Simulation summary

The etch step (*O)2Si(OH)2 + H2O(g) + H2O(g) → (*O)Si(OH)3 + *OH + H2O(g) (H2O breaking the Si-O back bond, with a second H2O as the proton's relay; once the site has reacted with 1 H2O) on α-quartz SiO2(10-10) surface with 7.6 vicinal Si-OH groups per nm² (1.31 nm² cell) was studied in HSE06-D3(BJ)//r2SCAN+rVV10 (remark: r2SCAN+rVV10 missed its lab check on barriers; a higher saddle may lie on the way), where its E_act (adsorbed reactants → TS) equals 1.83 eV, its relative TS energy (separated reactants = 0) equals 0.50 eV and its reverse barrier from the adsorbed products equals 0.65 eV.
The etch step (*Ge)2(*GeBr)GeBr + HCl(g) → (*Ge)2GeBrCl + *GeHBr (HCl breaking the Ge-Ge dimer bond) on Br/Ge(100)-(2×1) with Br-Ge-Ge-Br dimers (1.28 nm² cell) was studied in HSE06-D3(BJ)//r2SCAN+rVV10 with a ωB97M-V cluster correction (remark: r2SCAN+rVV10 missed its lab check on barriers), where its E_act (adsorbed reactants → TS) equals 2.14 eV, its relative TS energy (separated reactants = 0) equals 1.98 eV and its reverse barrier equals 1.51 eV.
The etch step (*Si)(*SiH)2SiBr + H2O(g) → (*Si)(*SiH)SiBr(OH) + *SiH2 (H2O breaking the Si-Si chain bond) on Si(110) with a monolayer of H (one on each outermost Si atom) (1.25 nm² cell) was studied in RPBE//r2SCAN+rVV10 (remark: r2SCAN+rVV10 missed its lab check on barriers), where its E_act (adsorbed reactants → TS) equals 2.64 eV, its relative TS energy (separated reactants = 0) equals 2.64 eV and its reverse barrier equals 1.37 eV.